DFT results

| Compound | Space group | Case | Theory | Remark | Surface energy [J/m2] |
|---|---|---|---|---|---|
| GaTi2(001) surface | #63 | 11.3 Å film | DFT-LDA | doubtful: it includes the strain energy of another functional's geometry | 2.10 |
| TiMgO3(010) surface | #2 | 9.7 Å film | DFT (r2SCAN) | - | 1.15 |
| OsBaF6(11-20) surface | #148 | 11.2 Å film | SevenNet-l3i5+D3(BJ) (machine-learned potential) | - | 0.39 |
| Zr2V3Pt | P63/mmc | (10-10) surface, 13.2 Å film | r2SCAN+SOC | doubtful: it includes the strain energy of another functional's geometry | 2.45 |
| AuCsSe3(001) surface | #15 | 14.1 Å film | DFT (PBEsol) | - | 0.13 |
| Bi2In2Ca(10-10) surface | #194 | 8.0 Å film | PET-OMAD-S (machine-learned potential) | - | 0.59 |
| MnInF3(100) surface | #40 | 6.1 Å film | r2SCAN+rVV10 | not the ground state | 0.33 |
| Al4FeY(001) surface | #51 | 20.0 Å film | PET-OMat-S (machine-learned potential) | - | 1.14 |
| AuNiPdTi(100) surface | #119 | 7.7 Å film | DFT (r2SCAN) | - | 2.09 |
| Cu5Pd6Ta(010) surface | #65 | 5.9 Å film | hybrid DFT (HSE06) | doubtful: it includes the strain energy of another functional's geometry | 1.37 |
| MoAs2(100) surface | #36 | 9.7 Å film | PET-OMat-S (machine-learned potential) | - | 1.57 |
| CaCo2Sb2 | I4/mmm | (101) surface, 11.8 Å film | hybrid DFT (HSE06) | doubtful: it includes the strain energy of another functional's geometry | 0.13 |